Simulation summary

crystal  symmetry  functional  density of states within about 0.2 eV of the Fermi level [states/eV per atom]
Hg2ZnTe3  Immm, No. 71  r2SCAN+rVV10  0.506